Calculated properties

crystal	symmetry	case	theory	remark	result
anatase TiO$_2$	I4$_1$/amd	Ir$_{\mathrm{Ti}}$	r2SCAN	-	Bader charge of the Ir atom (defect charge +5) 2.67 e; Bader charge of the Ir atom (defect charge +4) 2.58 e; Bader charge of the Ir atom (defect charge +3) 2.47 e; Bader charge of the Ir atom (defect charge +2) 2.36 e; Bader charge of the Ir atom (defect charge +1) 2.16 e; Bader charge of the Ir atom (defect charge 0) 1.92 e
polar dissociation of an isolated CF$_3$OCH$_3$ molecule to CF$_3$O⁻ and CH$_3$⁺ by electron impact	-	parent molecule: methyl trifluoromethyl ether	PBE0-D3(BJ)//ωB97X-D3(BJ)	not checked against measurements	thermochemical threshold energy at 0 K 9.64 eV
IrAl	Pm$\bar{3}$m	freestanding 0.64 nm (110) film, 3 atomic layers thick, top surface covered by an ordered hydrogen overlayer at 7.9 atoms nm⁻², T = 300 K, current ∥ [1$\bar{1}$0]	RPBE on rescaled r2SCAN geometries	not checked against measurements	ballistic conductance per width (Fermi level shifted by -0.2 eV) 5.15 G₀/nm; ballistic conductance per width (Fermi level shifted by -0.1 eV) 4.75 G₀/nm; ballistic conductance per width (Fermi level shifted by +0.1 eV) 3.56 G₀/nm; ballistic conductance per width (Fermi level shifted by +0.2 eV) 3.39 G₀/nm
chlorine-exchanged hydroxylated α-Al$_2$O$_3$(0001) (15.3 bridging OH nm⁻², 5.1 nm⁻² of them replaced by Cl)	-	1.37 nm² supercell	rev-vdW-DF2//r2SCAN+rVV10	a rebuilt layer, which a real surface needn't reach	shift of the vacuum level from the unmodified surface (against the potential deep in the slab) 2.54 eV
interstitial C at the metastable form of the coincidence interface of Al-terminated θ-CuAl2(001) with Ta-terminated WC-type TaN(0001)	-	1 solute per 1.08 nm², 3:15 surface unit cell match, twist angle 15°, TaN strain 0.1% and -3.7%	r2SCAN	not checked against measurements; an idealized interface, with no sites tried inside the TaN; the clean interface may be only metastable	segregation energy from an interstitial site in bulk CuAl2 (negative if bound) (most stable site) -0.48 eV
ZnSe	F$\bar{4}$3m	substitutional Sb solute on the Se site at a coherent (111) twin boundary, rotation twin, q = -1	PBEsol on r2SCAN geometries	not checked against measurements	segregation energy (on the site nearest the fault plane, negative if bound, from the side of the polar fault on which the guest's energy is lower) 0.008 eV; segregation energy (on the lowest site near the fault, negative if bound, from the side of the polar fault on which the guest's energy is lower) 0.003 eV
Ni5Al3	Cmmm	off-center N on Ni's site, the 4h Ni site, with the a axis shorter than b	LAK + defect scattering theory	not checked against measurements	residual resistivity in the dilute limit (averaged over directions) 38.6 μΩ cm per at.%
solid Si3O3Cl6 (SMILES Cl[Si]1(Cl)O[Si](Cl)(Cl)O[Si](Cl)(Cl)O1)	-	molecular crystal, space group P-1, 2 formula units per primitive cell	rev-vdW-DF2	this method missed its lab check on differences between like compounds	change in zero-point energy on sublimation -2.0 kJ/mol
change from [TiF(OH)$_3$(H$_2$O)$_2$] (distorted octahedron, spin multiplicity 1) to [TiF(OH)$_3$(H$_2$O)] (trigonal bipyramid, spin multiplicity 1) in aqueous medium	-	mass-balanced with liquid-phase water	PBE0-D3(BJ)/SMD//B3LYP-D4 with no outer waters	not checked against measurements	standard Gibbs energy change at 25 °C -9.8 kJ/mol
α-cristobalite SiO2(101) with 4.9 Si-CH3 per nm²	-	C atom (in CO; bonded to O, and to C and Si of the surface) of reacted CO (turned into C2H3O (with CH3 from the slab, on Si)), coverage 0.61 per nm²	HSE06 ΔSCF on r2SCAN+rVV10 geometries	not checked against measurements; other products may be lower; less sure, as electrons probably drifted into a level that the hole pulls down	core-level C 1s binding-energy shift (relative to C bonded to O in gaseous CO) -4.48 eV
gas-phase oxidative addition IrCp(CO) + H2O → IrHCp(OH)(CO)	-	-	transition-state theory with Eckart tunneling on r2SCAN-D4//ωB97X-D3(BJ)	the same calculation in ωB97M-V missed its lab check on rates; needs a change of spin, so may be far slower; overstated, as the saddle lies below the reactants; may be far slower at low pressure; strong spin-orbit coupling is left out	log10 of the rate constant in cm³ molecule⁻¹ s⁻¹ (100 °C, singlet path, high-pressure limit) -9.5; log10 of the rate constant in cm³ molecule⁻¹ s⁻¹ (200 °C, singlet path, high-pressure limit) -10.2; log10 of the rate constant in cm³ molecule⁻¹ s⁻¹ (300 °C, singlet path, high-pressure limit) -10.8; log10 of the rate constant in cm³ molecule⁻¹ s⁻¹ (400 °C, singlet path, high-pressure limit) -11.2
hafnon (HfSiO$_4$)	-	F$_{\mathrm{O}}$-V$_{\mathrm{O}}$, lowest-energy configuration for each charge state	HSE06	not checked against measurements	relaxation volume (charge -1, Fermi level at the valence band top) 0.1 Å³; relaxation volume (charge -1, Fermi level at the conduction band bottom) -3.8 Å³; slope of the formation energy with tensile biaxial strain in the (001) plane (charge -1, Fermi level at the valence band top) -37 meV/%; slope of the formation energy with tensile strain under uniaxial stress along [100] (charge -1, Fermi level at the valence band top, minimum over orientations) -40 meV/%; slope of the formation energy with tensile strain under uniaxial stress along [100] (charge -1, Fermi level at the valence band top, maximum over orientations) 5 meV/%
formation of adsorbed Cp and SiH$_2$ from adsorbed cyclo[CH(SiH$_2$)CHCHCHCH] on silicon-terminated C49-TiSi$_2$(021) (axis convention a < c < b)	-	-	r2SCAN+rVV10//rev-vdW-DF2	not checked against measurements	reaction energy (each species adsorbed separately) 0.05 eV
interstitial carbon within the layer of free-standing single-layer 1T-PtSe$_2$	-	-	HSE06	the same atoms are lower as another defect; such sites, shapes and spins missed their lab check	net spin moment (charge +1) 1 μB; distance from the C atom to its nearest neighbour, Pt (charge +1) 1.96 Å; Bader charge of the C atom (charge +1) -0.44 e; net spin moment (charge 0) 0.0 μB; distance from the C atom to its nearest neighbour, Pt (charge 0) 1.94 Å; Bader charge of the C atom (charge 0) -0.41 e
zinc-blende GeSi	-	Re$_{\mathrm{Si}}$, ordered model, q = -1	r2SCAN	-	distance from Re to Ge (the 4 nearest Ge) 2.39 Å; stretching force constant between Re and Ge (the 4 nearest Ge) 12.0 eV/Å²
amorphous In-Zn-O with In:Zn = 1:3	-	In atom (bonded to 5 O; 3.32 Å from the defect) at interstitial H (charge +1; as a hydroxyl; nearest metals Zn at 2.5 Å, Zn at 2.5 Å, Zn at 2.6 Å, Zn at 2.6 Å and Zn at 2.6 Å)	r2SCAN	such values missed their lab check, which had only other elements; a learned potential made the glass; includes a lasting rearrangement of the glass	quadrupole coupling C_Q of ¹¹⁵In 77 MHz; field-gradient asymmetry η 0.70
InGaZnO$_4$ (amorphous, low density, 5.24 g/cm³)	-	O atom (bonded to 3 In; to 4 In without the defect; 3.60 Å from the defect) at an O vacancy holding one H (charge -1; as H on metal; the missing O was bonded to 2 In and 1 Zn; nearest metals In at 1.6 Å, In at 1.8 Å, Zn at 2.2 Å, Zn at 2.6 Å and In at 3.4 Å)	r2SCAN	not checked against measurements; a learned potential made the glass; metals trap two of the electrons, and in HSE06 such forms are almost never as stable as charge +1; without the cell's charged background, about 0.2 eV higher per unit of positive charge; with the core hole its sign may differ	initial-state O 1s binding-energy shift (relative to its element's mean in the defect-free film) -0.61 eV; initial-state O 1s binding-energy shift (relative to the same atom without the defect) -0.34 eV
gas-phase reaction GeEt4 + H2O → GeEt3(OH) + C2H6	-	-	ωB97M-V//PBE0-D3(BJ)	not checked against measurements	reaction enthalpy at 298 K -52.0 kJ/mol; Gibbs energy of reaction at 298 K and 1 bar -60 kJ/mol; Gibbs energy of reaction at 500 K and 1 bar -66 kJ/mol; Gibbs energy of reaction at 700 K and 1 bar -71 kJ/mol
surface obtained by adsorbing 1.7 HBr per nm² on the bare (111) face of bixbyite-structured In$_2$O$_3$	-	1.78 nm² supercell	HSE06//r2SCAN+rVV10	-	highest occupied level of the slab's upper half (relative to vacuum) -7.55 eV; lowest unoccupied level of the slab's upper half (relative to vacuum) -4.72 eV
amorphous In-Ga oxide (In:Ga = 1:1)	-	Ga atom (bonded to 4 O at 1.83 to 1.89 Å), defect-free, quenched sample 3	r2SCAN with semicore states	such values missed their lab check; a learned potential made the glass	quadrupole coupling C_Q of ⁷¹Ga 20.7 MHz
wurtzite-structure Al$_{0.67}$Sc$_{0.33}$N containing 8.33 at.% magnesium and 8.33 at.% titanium relative to total cations	-	cell and ions relaxed to zero stress, single Al$_{24}$Sc$_{16}$Ti$_4$Mg$_4$N$_{48}$ SQS cell	HSE06	-	longitudinal sound speed along c at open circuit 8.10 km/s
the Cu vacancy on Al-terminated θ-CuAl2(211)	-	ideal cut, lowest-energy termination	r2SCAN	this method missed its lab check on pure metals' adatoms; its lowest form is Al vacancy plus Al on Cu's site; a lower path may exist; this ideal face wouldn't be stable in equilibrium	migration barrier (along [-111]) 1.78 eV; activation energy of diffusion, formation plus migration (along [-111], stoichiometric crystal at 300 °C) 2.28 eV; saddle-point energy relative to the unreconstructed defect (along [-111]) 1.76 eV
rhombohedral Bi$_2$Te$_3$	-	C$_{\mathrm{Te}}$, Wyckoff 6c, local environment 3 × Bi and 2 × Te, avg. neighbor distance 3.36 Å	r2SCAN+rVV10	this charge state isn't settled	Bader charge of the C atom (defect charge +3) -1.10 e; Bader charge of the C atom (defect charge -1) -1.02 e; Bader charge of the C atom (defect charge -2) -1.21 e
N(CH$_3$)$_2$* dissociation to CH$_3$NCH$_2$* + H* at the (111) surface of molybdenum	-	-	rev-vdW-DF2	this method missed its lab check	activation barrier from the adsorbed reactant 0.61 eV
clean Cu(111) surface	-	Cl atom (bonded to Mo, and to 2 Cu of the surface) of intact adsorbed MoO2Cl2, adsorbed at an areal density of 1.14/nm²	PBEsol ΔSCF on r2SCAN+rVV10 geometries	not checked against measurements; partly dissociated, with a bond stretched by over 18%; at best metastable, as a reacted form is lower	core-level Cl 2p3/2 binding-energy shift (relative to Cl bonded to Mo in gaseous MoO2Cl2, after adding the adsorbate-free surface's work function) -3.39 eV
GaF$_3$(01$\bar{1}$2) slab with one more GaF$_3$ unit	-	reaction Ga* + 3 F* + 3 Hhfac(g) → Ga(hfac)3(g) + 3 HF(g) at the added Ga atom (originally bonded to 6 F), 2.01 nm² supercell	r2SCAN+rVV10	this method missed its lab check on which materials etch	overall reaction energy per atom removed 1.40 eV
W	Im-3m	in uniaxial strain normal to (110), lateral lattice held	RPBE	past the first instability in r2SCAN	true tensile stress (at 24% tensile strain) 49.5 GPa; true tensile stress (at 27% tensile strain) 50.0 GPa; true tensile stress (at 30% tensile strain) 49.5 GPa; true tensile stress (at 33% tensile strain) 48.5 GPa
Ti_Al defect in the topmost plane of the Al-terminated (100) surface of RuAl	-	-	rev-vdW-DF2	this method missed its lab check on pure metals	substitution energy (Ti taken from solid Ti, Al returned to solid Al) -0.19 eV; segregation energy (from the like site 5.8 Å deep, negative if this site is favored) 0.46 eV
bare Ru(0001)	-	surface Ru atom (bonded to 9 Ru, and to Cl of the adsorbate; level with the adsorbate-free surface's top heavy atom; one of 5 alike) beside the adsorbed product of the step TaCl5 → TaCl4* + Cl*, coverage 0.99 per nm²	r2SCAN+rVV10	the product may have lower forms	shortest bond length Ru-Ru 2.57 Å; longest bond length Ru-Ru 2.73 Å; bond length Ru-Cl (to the adsorbate) 2.49 Å
gas-phase reaction HfI4 + SiH3OH → Hf(OSiH3)I3 + HI	-	second reactant: a molecular model of a lone silanol, in its smallest model; surface modeled: silica	ωB97X-D3(BJ)	-	Hf-O distance (new bond in the first product) 1.89 Å; Hf-O Mayer bond order (new bond in the first product) 1.15; Hirshfeld charge on the Hf in the first product 0.55 e; H-I distance (new bond in the second product) 1.61 Å; H-I Mayer bond order (new bond in the second product) 0.99
Si(100) (2×1) reconstructed surface with every dimer atom capped by one H	-	reaction Si-H* + Ru(tmm)(CO)3 → Si-Ru(CO)3(tmm·H)* (Ru(tmm)(CO)3 = tricarbonyl(trimethylenemethane)ruthenium), surface cell area 1.18 nm²	ωB97M-V//r2SCAN+rVV10	not checked against measurements	reaction energy (from the separated reactants to the adsorbed products) -0.94 eV
pristine TiN(100)	-	RuO4 adsorbed on a full inhibitor layer of ethanethiol (bound by EtSH → C2H5S* + ½ H2; 5.0 per nm²), surface cell area 1.78 nm²	optB88-vdW//r2SCAN+rVV10	not checked against measurements; the adsorbed precursor is ionized, so this holds only at about one per cell	molecular adsorption energy (negative if bound) -0.74 eV